DFT results

silicon(II) sulfide in #36, +2% isotropic strain within the (010) plane; LDA (remark: doubtful: the cell's symmetry or starting geometry may have kept it from a lower structure); volume: 21.1 Å³ per atom